DFT results

Within HSE06 (partly with r2SCAN force constants) + T-matrix and Boltzmann transport, an Al atom occupying a Si lattice site (Al_Si) in β-Si3N4 (charge state -1, free-carrier scattering neglected, defect concentration 1 × 10²⁰ cm⁻³, directionally averaged) (remark: the same calculation in r2SCAN missed its lab check on dopants that give free carriers; the defect's scattering is probably a little low; this method makes the pure crystal's conductivity far too high) is found to have a 300 K lattice thermal conductivity with phonon MFPs boundary-limited to 20 nm of 22.4 W m⁻¹ K⁻¹, a 300 K lattice thermal conductivity with phonon MFPs boundary-limited to 100 nm of 53.5 W m⁻¹ K⁻¹ and a 300 K lattice thermal conductivity with phonon MFPs boundary-limited to 1000 nm of 110 W m⁻¹ K⁻¹.
Within RPBE//r2SCAN+rVV10, the etch step (*Ge)2(*GeH)SiH + HF(g) → (*Ge)(*GeH)SiHF + *GeH (HF breaking the Si-Ge back bond) on Si0.5Ge0.5(100)-(2×1), with one H on each dimer atom (at the Si that starts bonded to H at 1.49, Ge at 2.38, Ge at 2.39 and Ge at 2.45 Å, whose 2.39 Å bond breaks, 1.22 nm² cell) (remark: r2SCAN+rVV10 missed its lab check on barriers; one random arrangement of the alloy) is found to have an activation energy E_a with respect to the adsorbed reactant state of 1.57 eV, an E_TS (relative to separated reactants) of 1.60 eV, an E_a (reverse) of 1.71 eV and an effective activation energy E_a,eff (greatest rise from any state to any later state) of 1.60 eV.